PBEsol run on lutetium tantalum oxide (LuTaO₄) [P1̄] finished: net magnetic moment = 0.00 μB per atom